Computed values

Formula  System  Functional  Remark  Stable defect charge at E<sub>F</sub> − E<sub>V</sub> = 0, with E<sub>V</sub> that of Al<sub>0.25</sub>Ga<sub>0.75</sub>N [e]  Stable charge state at the CBM of Al<sub>0.25</sub>Ga<sub>0.75</sub>N [e]
N3≡Si• dangling bond near the Si<sub>3</sub>N<sub>4</sub>/Al<sub>0.25</sub>Ga<sub>0.75</sub>N polar-face interfaces  1.0 Å into the amorphous Si3N4 from interface 2, the N face, (000-1), of Al0.25Ga0.75N against Si3N4  r²SCAN  one site in one model; shallow levels aren't counted  1  0.00
oxygen vacancy near the Al<sub>2</sub>O<sub>3</sub>/Al<sub>0.25</sub>Ga<sub>0.75</sub>N(0001) interface  0.8 Å into the amorphous Al2O3 from interface 1, the Ga face, (0001), of Al0.25Ga0.75N against Al2O3  HSE  one site in one model; shallow levels aren't counted; a nearby site is lower; a lower state of another sort isn't counted; a lower structure may be missing  2  0.00